We ran optB88-vdW//rev-vdW-DF2 on the reaction Mo(EtCp)2* → Mo(cyclo[C(CHCH3)CHCHCHCH])(EtCp)* + H* on Mo(110) (remark: the same calculation in rev-vdW-DF2 missed its lab check) and found that its energy barrier for the surface reaction from the adsorbed initial state is 0.59 eV. When an isolated pair of neutral Ca and Nb atoms (lowest electronic state found, relative to the separate atoms) is calculated with scalar-relativistic CCSD(T) (remark: not checked against measurements), the interaction potential at an internuclear distance of 0.9 Å is 196.8 eV, the interaction potential at an internuclear distance of 1 Å is 126.5 eV, the interaction potential at an internuclear distance of 1.1 Å is 82.80 eV, the interaction potential at an internuclear distance of 1.2 Å is 54.77 eV, the interaction potential at an internuclear distance of 1.3 Å is 36.40 eV and the interaction potential at an internuclear distance of 1.4 Å is 24.01 eV.